DFT results

At the HSE06 hybrid DFT level, the (Zr_{Al}–Hf_{Al}) defect complex in AlN (charge 0, spin 1, about Cs symmetry, nucleus: Al with 4 N at 1.86 to 1.90 Å, 3.2 Å from the atom with the most spin, mean of 2 alike) (remark: the ground state is unsure; the isotropic part lacks core polarization) shows an isotropic component of the aluminum-27 hyperfine interaction of 2.89 MHz and a ²⁷Al anisotropic hyperfine constant b (A∥ = a + 2b) of 0.41 MHz.
At the PBEsol on HSE06 geometries level, Pd_{Al} in corundum (Al2O3) (charge -1, spin 1, about C3 symmetry, nucleus: Al with 6 O at 1.84 to 2.01 Å, 2.8 Å from the atom with the most spin, mean of 3 alike) (remark: the isotropic part lacks core polarization) shows an isotropic component of the aluminum-27 hyperfine interaction of -3.13 MHz and a ²⁷Al anisotropic hyperfine constant b (A∥ = a + 2b) of 0.63 MHz.